compound  space group  system  theory  result
Ag8Cu  R-3  -  r²SCAN+SOC  calculated band gap 0.00 eV
A15 triniobium aluminide  -  Rh on the Nb site, 1 out of 24  HISS  density of states within about 0.4 eV of the Fermi energy 0.731 states/eV per atom
monoclinic Pd$_3$NiSn$_6$  P2$_1$/c, monoclinic  neutral Sn vacancy defect (next to 1 Ni, 4 Pd and 4 Sn), 40-atom cell, μ$_i$ = μ$_i$(pure element)  PBEsol  E$_f$ 1.49 eV
Pd2Au3CuSn6  P-3m1  -  PBEsol  density of states within about 0.4 eV of the Fermi energy 0.376 states/eV per atom
rhombohedral Cd$_4$ZnSe$_2$Te$_3$  R3m, rhombohedral  -  PBEsol  Hill-averaged shear modulus G$_H$ 15.77 GPa; Young's modulus (Voigt–Reuss–Hill average) 42.52 GPa; elastic stiffness coefficient c$_{11}$ 71.32 GPa; elastic stiffness coefficient c$_{12}$ 35.08 GPa; elastic stiffness coefficient c$_{13}$ 32.04 GPa
orthorhombic SrMn$_2$Si$_2$  Fmmm, orthorhombic  -  AM05  volume 16.9 A^3/atom
Cs4Cl3Br  I4/mmm  (100) surface, 10.5 Å film  PBEsol  VBM depth below vacuum 5.61 eV
orthorhombic K$_2$AgVS$_4$(0 1 0) surface  Fddd, orthorhombic  16.1 Å thick film  r2SCAN  surface energy per unit area 0.27 J/m^2